Within HSE06 ΔSCF on r2SCAN+rVV10 geometries, a C atom (in C7H6O; bonded to 3 C) of reacted benzaldehyde (inserted into a surface Si-O bond) on amorphous SiO2 with 4.1 OH per nm² (coverage 0.69 per nm²) (remark: not checked against measurements; one small patch, and a learned potential made the glass; the surface is metastable, as it has a lower form; other products may be lower) is found to have a core-level C 1s binding-energy shift (relative to C bonded to 3 C in gaseous benzaldehyde) of -0.51 eV.